Computed values

PBE gives tetragonal TaHfSr2O6 in P4/mmm, No. 123 (+6.75% shear strain between [001] and [110]) a density of states within about 0.2 eV of the Fermi energy of 0.208 states/eV per atom, a total energy per atom referenced to zero strain of 11.96 meV per atom and a tangential stress of 4.186 GPa.

WC gives tetragonal Si2CGe in P-4m2, No. 115 (-2% biaxial strain in the (001) plane) a density of states within about 0.2 eV of the Fermi energy of 0.239 states/eV per atom.

PBE gives tetragonal MoCuKN2 in P-4m2, No. 115 a density of states within about 0.2 eV of the Fermi energy of 0.583 states/eV per atom.

r²SCAN gives cubic PdH (palladium hydride) in Fm-3m, No. 225 (+0.8% biaxial strain in the (001) plane) a density of states within about 0.2 eV of the Fermi energy of 0.229 states/eV per atom, an average vF of 7.915 10⁵ m/s, a total energy per atom referenced to zero strain of 0.288 meV per atom and a mean in-plane stress σ∥ (positive = tensile) of 0.694 GPa.